CuNb2CS2 (P3m1, No. 156) | r2SCAN meta-GGA | shear modulus 77 GPa | Young's modulus of elasticity 199 GPa
WSi (P4/nmm) | r2SCAN meta-GGA | shear modulus 181 GPa | Young's modulus of elasticity 440 GPa
B2 TbZn | DFT (PBEsol) | shear modulus 30 GPa | Young's modulus of elasticity 77.3 GPa
TlScSe2 (thallium scandium selenide) (R-3m, No. 166) | r²SCAN+rVV10 | shear modulus 30 GPa | Young's modulus of elasticity 75 GPa
Co2GaGe (cobalt gallium germanide) (Fm-3m, No. 225) | r2SCAN meta-GGA | shear modulus 56 GPa | Young's modulus of elasticity 152 GPa
D019 Fe3Sn (P6_3/mmc, No. 194) | r2SCAN meta-GGA | shear modulus 51 GPa | Young's modulus of elasticity 134 GPa
intermetallic MnCoAl5 (P4/mmm, No. 123) | r2SCAN meta-GGA | shear modulus 72 GPa | Young's modulus of elasticity 176 GPa
Ba2Ca2P2O (I4/mmm, No. 139) | r²SCAN+rVV10 | shear modulus 36 GPa | Young's modulus of elasticity 88 GPa
Ba2MnO4 (barium manganese oxide) (Pnma, No. 62) | r2SCAN meta-GGA | shear modulus 25 GPa | Young's modulus of elasticity 68 GPa
intermetallic PtIn2 (Fm-3m, No. 225) | r2SCAN meta-GGA | shear modulus 32 GPa | Young's modulus of elasticity 88 GPa
Nb6Fe7 (R-3m) | DFT (PBEsol) | shear modulus 93 GPa | Young's modulus of elasticity 244 GPa
MgSiAsP (I2_12_12_1, No. 24) | r2SCAN meta-GGA | shear modulus 35 GPa | Young's modulus of elasticity 90 GPa